Calculated properties

Q: What does harmonic transition-state theory on optB88-vdW//rev-vdW-DF2 give for the reaction Mo(CH2CHCH2)Cp(CO)2* → MoCp(CO)2* + CH2CHCH2* on Mo(110) precovered with 1.7 CH2CHCH2 per nm² (A = 1.75 nm²) (remark: the same calculation in rev-vdW-DF2 missed its lab check on clean surfaces' barriers; an adsorbed state may be short-lived; may be too fast, as any rise to the separated fragments isn't counted)?
A: The log10 of the forward rate coefficient in s⁻¹ at 200 °C is 12.4, the log10 of the forward rate coefficient in s⁻¹ at 300 °C is 12.7 and the log10 of the forward rate coefficient in s⁻¹ at 400 °C is 12.9.

Q: What does HSE06 on r²SCAN geometries give for an O atom (bonded to 2 Ga and 1 Zn; 3.43 Å from the defect) at an O vacancy (charge +2; the missing O was bonded to 3 In; nearest metals In at 2.2 Å, In at 2.3 Å, In at 2.6 Å, Ga at 3.3 Å and Zn at 3.7 Å) in amorphous InGaZnO4 of low density (4.75 g/cm³) (remark: such values missed their lab check; a learned potential made the glass; includes a lasting rearrangement of the glass)?
A: The ¹⁷O quadrupolar coupling constant C_Q is 6.06 MHz.

Q: What does ωB97X-D3(BJ) give for gaseous CNMe (name: methyl isocyanide)?
A: The Hirshfeld atomic charge of the C with no bonds to H is -0.10 e, the Hirshfeld charge q(N) is -0.12 e and the Hirshfeld group charge of CH₃ is 0.21 e.

Q: What does HSE06 (partly with r²SCAN force constants) + T-matrix and Boltzmann transport give for fluorine at the nitrogen position (F(N)) in zincblende boron nitride (+2 charge state, excluding phonon scattering by free carriers) (remark: the same calculation in r2SCAN missed its lab check on dopants that give free carriers; the defect's scattering is probably a little low)?
A: The defect concentration nd that lowers κL by 10% at room temperature is 7e+18 per cm³ and the defect concentration nd that lowers κL by 50% at room temperature is 1e+20 per cm³.

Q: What does r²SCAN+rVV10 give for SiH₂Cl₂ on clean monoclinic ZrO₂(1̄11) (coverage 0.75 per nm², reacted: split into SiH2Cl (on O and Zr) and Cl (on Zr), 1 Si-Cl bond opened) (remark: not checked against measurements; other products may be lower)?
A: The adsorption energy of the reacted state relative to the gas-phase molecule (negative if exothermic) is -2.72 eV.

Q: What does transition-state theory on rev-vdW-DF2//r²SCAN+rVV10 give for the reaction SiH2Cl2(g) → SiH2Cl* + Cl* (dissociative adsorption) at the two atoms of one dimer (bare Si and bare Si) on hydrogen-covered Si(001)-(2×1) surface, apart from the reaction site, with one phosphorus atom in the nearest equivalent top-layer site that has no bond to the reaction site (P without H, 2.36 nm² supercell) (remark: r2SCAN+rVV10 missed its lab check on barriers)?
A: The log10(rate/s⁻¹) per free site from the gas at 1 Torr, 400 °C is 3.0, the log10(rate/s⁻¹) per free site from the gas at 1 Torr, 600 °C is 2.6, the log10(rate/s⁻¹) per free site from the gas at 1 Torr, 800 °C is 2.5, the log10(rate/s⁻¹) per free site from the gas at 1 Torr, 1000 °C is 2.4, the log10 of the rate constant in s⁻¹ from the adsorbed state at 400 °C is 11.2 and the log10 of the rate constant in s⁻¹ from the adsorbed state at 600 °C is 11.3.

Task: estimate the PBE0-D3(BJ)//ωB97X-D3(BJ) result for gas-phase formation of a rearranged NSi₂H₆⁺ ion via e⁻ + GaCl₂(NSi₂H₆) → GaCl₂ + NSi₂H₆⁺ + 2e⁻ (remark: not checked against measurements).
Answer: thermochemical reaction threshold ΔE(0 K) 9.62 eV

Q: What does RPBE//rev-vdW-DF2 give for CH₃CH(CH₂)OH_ads on ruthenium (0001) (remark: the same calculation in rev-vdW-DF2 missed its lab check)?
A: The energy of formation from CH₄(g), H₂O(g) and H₂(g) is 3.16 eV.

Q: What does transition-state theory on optB88-vdW//r²SCAN+rVV10 give for the reaction W(CO)6 → W(CO)5* + CO at a full inhibitor layer of (dimethylamino)trimethylsilane (bound by SiMe3(NMe2) + H* → SiC3H9* + C2H7N; 2.8 per nm²) on amorphous SiO₂ surface bearing 4.1 OH groups per nm² (A = 1.45 nm², P = 10 Pa) (remark: not checked against measurements; an unconfirmed saddle; one patch of a glass that a learned potential made; the slab has a lower form; with estimated vibrations)?
A: The log10 of the net rate per site in s⁻¹ at 150 °C, ignoring competing reactions is -17.8, the log10 of the net rate per site in s⁻¹ at 250 °C, ignoring competing reactions is -14.5 and the log10 of the net rate per site in s⁻¹ at 350 °C, ignoring competing reactions is -12.3.

Task: estimate the HSE06 + one-dimensional multiphonon theory result for O on P's site in zinc-blende InP in F-43m (net spin 0 μB at charge +1 and 1 μB at charge 0) (remark: such values missed their lab check badly, and real capture can be far faster).
Answer: σn(T = 300 K) for direct multiphonon capture of an electron at a defect of charge +1 2e-13 cm², σn(T = 150 K) for direct multiphonon capture of an electron at a defect of charge +1 3.2e-13 cm², σn(T = 450 K) for direct multiphonon capture of an electron at a defect of charge +1 1.5e-13 cm², electron capture coefficient Cn at room temperature by direct multiphonon capture, initial charge state +1 8.4e-06 cm³/s and thermal activation energy of σn near 300 K, electron capture at q = +1 -0.02 eV

Q: What does r²SCAN+rVV10 + SOC give for W on Hf's site in free-standing monolayer 1T-HfSe2 (remark: such values missed their lab check)?
A: The E(+/2+) - E_VBM is -0.52 eV, the E_CBM - E(+/2+) is 1.31 eV, the position of the +2/+1 defect transition level relative to E_vac is -6.24 eV, the E(0/+) - E_VBM is -0.15 eV, the E_CBM - E(0/+) is 0.93 eV and the position of the +1/0 defect transition level relative to E_vac is -5.87 eV.

Task: estimate the ωB97M-V//ωB97X-D3(BJ) result for the gas-phase MoOF₄···Si(OH)(OSiH₃)₃ reactant complex leading to MoO(OSi(OSiH₃)₃)F₃ + HF (singlet; second reactant: a molecular model of a lone silanol; surface modeled: silica) (remark: not checked against measurements).
Answer: 298 K enthalpy referenced to the isolated reactants -76.4 kJ/mol